DFT results

Formula & Symmetry & Case & Theory & max. atomic spin moment m$_{s}$ [Bohr magnetons] \\
\hline
NiMg$_{2}$O$_{3}$ & P-3m1 & - & HSE03 & 1.691 \\
MnBaCO$_{3}$F$_{2}$ & P6$_{3}$/m & spins ferromagnetic & DFT (r2SCAN) & 4.310 \\